crystal; space group; system; observed; method; result
NbS2Br2; C2/m; -; -; HSE06+D3; signed distance to the hull of all other phases (positive above) -76 meV atom⁻¹
triclinic H₆Si₅O₂F₄; P1, No. 1; -; -; r2SCAN+rVV10; total magnetic moment per atom 0.0 μ_B/atom
rhombohedral PbTa₂S₄; R3̄m, No. 166; -; -; vdW-DF-cx; total magnetic moment per atom 0.0 μ_B/atom
rhombohedral Ca₂ScVO₆; R3, No. 146; -; -; DFT (r2SCAN); formation energy per atom -3.2 eV atom⁻¹
beta-As₂Te₃; -; -; As2Te3 (monoclinic, P21/c): hole mass = 0.5 m_e (density-of-states); DFT (r2SCAN); "maximum eigenvalue of the hole effective-mass tensor 0.16 m₀; VB1–VB2 splitting at the VBM 0.40 eV; minimum interband spacing to the next-higher band over near-edge electron states 0.19 eV; closest approach in energy of the top valence band to the next lower band around the VBM 0.31 eV; Nv*K* (electrons, r2SCAN) 5.3"
monoclinic NaCrTiS₄; Pm, No. 6; -; -; r2SCAN+rVV10; formation energy per atom -1.4 eV atom⁻¹
monoclinic Br₂ClF; P2₁/m, No. 11; -; -; hybrid DFT (HSE06); calculated smallest direct gap 3.17 eV
rhombohedral CuInGeO₄; R3m, No. 160; -; -; DFT (r2SCAN); highest Γ-point phonon frequency without LO–TO splitting 1010 cm-1
Ba4SnS5; I4/mmm; -; -; hybrid DFT (HSE06); calculated bandgap 1.5 eV
ThNCl; P4/nmm; -; -; r2SCAN+D4; "frequency of the softest optical mode at the Brillouin-zone center 97 cm-1; highest optical phonon frequency for q → 0 including the nonanalytic term 636 cm-1; smallest principal static dielectric constant 11.88"
orthorhombic CsLiHfSe₃; Cmcm, No. 63; -; -; DFT (r2SCAN); static relative permittivity 40
CaGeTe2; Pm; -; -; Boltzmann transport at a constant relaxation time (r2SCAN's bands fitted to HSE06's, with spin-orbit coupling); "conductivity effective mass at a hole concentration of 10²⁰ cm⁻³ and 600 K 0.33 m₀; CRTA Seebeck coefficient α at a p-type carrier density of 10²⁰ cm⁻³ and 600 K 162 μV/K; n-type power factor anisotropy at 600 K (best-axis peak over worst-axis value at the same doping) 2.3; p-type power factor anisotropy at 600 K (best-axis peak over worst-axis value at the same doping) 23.9; Nv*K* for electrons (n = 10²⁰ cm⁻³, T = 600 K) 3.4; complexity factor Nv*K* at a hole doping level of 10²⁰ cm⁻³ and T = 600 K 3.3"
LiIn2Te3I; Cm; -; -; derived from perturbation theory for the dielectric response (r2SCAN); "maximum principal refractive index n_max 2.59; average transverse effective charge of indium 2.61 e"
NaSnS2; I-42m; -; -; DFT (r2SCAN); "optical dielectric constant 7.50; lowest optical phonon frequency -63 cm-1; highest optical phonon frequency for q → 0 including the nonanalytic term 361 cm-1"
trigonal La₂LuTh; P3̄m1, No. 164; -; -; DFT (PBEsol); V/N 32 Å³ per atom
cubic CuSe; F4̄3m, No. 216; -; CuSe (klockmannite, P63/mmc): density = 5.99 g/cm³ (natural mineral); DFT (PBEsol); "ρ 6.02 g/cc; DOS at EF 0.78 per eV per atom"
KN3; C2/m; -; KN3 (I4/mcm): electronic permittivity = 2.3; DFT (r2SCAN); optical dielectric constant 2.51
layered LiRhO2; R-3m; temperature: 300; -; DFT (PBEsol); "κL in the highest-conductivity direction (BTE, PBEsol, 300 K) 7.41 W/m·K; κL along the lowest-κL direction (PBEsol, 300 K) 2.31 W/m·K; PBEsol ratio of κph along the most conductive direction to κph along the least conductive at 300 K 3.2; κl,avg (300 K, isotopically pure, BTE, PBEsol) 5.73 W/m·K; average phonon linewidth-to-frequency ratio at 300 K from the Boltzmann transport equation with PBEsol 7.1 %; mean free path at which the normalised cumulative κph reaches 0.5 at 300 K in PBEsol BTE calculations 7.0 nm"
trigonal NaGeAsS; P3m1, No. 156; -; -; DFT (r2SCAN); V/N 24 Å³ per atom
spinel HgAl₂Se₄; -; -; -; r2SCAN with spin-orbit coupling; "r2SCAN spin splitting at the valence band maximum 0.000 meV; Rashba parameter at the VBM (r2SCAN) 0.00 eV Å; conduction-band-edge spin splitting calculated with r²SCAN 0.000 meV; r²SCAN conduction-band-edge Rashba constant 0.00 eV Å; valley splitting at the valence band maximum (r2SCAN) 0.000 meV"
monoclinic GeF₃; P2₁, No. 4; -; -; DFT (r2SCAN); "shear modulus G 13 GPa; elastic modulus (E) 30 GPa"
Mg2Hg; Pmma; -; -; DFT (r2SCAN); "ρ 6.57 g/cc; cohesive energy of the solid 1.46 eV atom⁻¹; DOS at EF 0.345 per eV per atom"
rhombohedral KYSe₂; R3̄m, No. 166; -; -; r2SCAN+rVV10; total magnetic moment per atom 0.0 μ_B/atom
cubic Ca₃Sc₂Ti₃O₁₂; Ia3̄d, No. 230; -; -; DD-r2SCANH; Eg^dir − Eg (DD-r2SCANH) 0.00 eV